r2SCAN gives Eu4Pd7Ge6 (space group Im-3m) a calculated density of 8.97 g/cm3, an energy relative to competing phases of 66 meV/atom, a cohesive energy of 4.30 eV/atom and a density of states at the Fermi level of 0.83 per eV per atom.